DFT results

## monoclinic Ra<sub>2</sub>MgCl<sub>6</sub> (P2<sub>1</sub>/c, no. 14)
r²SCAN+rVV10 results
single-axis rms displacement u<sub>rms</sub> (Ra, 298 K): 0.140 angstrom
single-axis rms displacement u<sub>rms</sub> (Mg, 298 K): 0.119 angstrom
single-axis rms displacement u<sub>rms</sub> (Cl, 298 K): 0.141 angstrom

## Sr2Mn2O5 (Pbam)
r²SCAN+U results
single-axis rms displacement u<sub>rms</sub> (Sr, 298 K): 0.074 angstrom
single-axis rms displacement u<sub>rms</sub> (Mn, 298 K): 0.058 angstrom
single-axis rms displacement u<sub>rms</sub> (O, 298 K): 0.084 angstrom

## trigonal BiAlIrO<sub>6</sub> (P-31c, no. 163)
r2SCAN results
single-axis rms displacement u<sub>rms</sub> (Bi, 298 K): 0.079 angstrom
single-axis rms displacement u<sub>rms</sub> (Al, 298 K): 0.069 angstrom
single-axis rms displacement u<sub>rms</sub> (Ir, 298 K): 0.059 angstrom
single-axis rms displacement u<sub>rms</sub> (O, 298 K): 0.082 angstrom

## rhombohedral Sr<sub>3</sub>Gd<sub>4</sub>O<sub>9</sub> (R3, no. 146)
r2SCAN results
single-axis rms displacement u<sub>rms</sub> (Sr, 298 K): 0.095 angstrom
single-axis rms displacement u<sub>rms</sub> (Gd, 298 K): 0.072 angstrom
single-axis rms displacement u<sub>rms</sub> (O, 298 K): 0.102 angstrom